According to PET-OMat-S (machine-learned potential), Hf3Zn2CoGa3 (space group P-6) (remark: doubtful: the cell and its end members may not have kept one structure) has an energy relative to the composition-weighted average of HfCoGa and HfZnGa in their P-62m forms of -2.298 meV per atom.